Q: What does r²SCAN give for rhombohedral AgBa2P (R-3m, No. 166)?
A: The shear elastic modulus is 13 GPa and the Young's modulus is 32 GPa.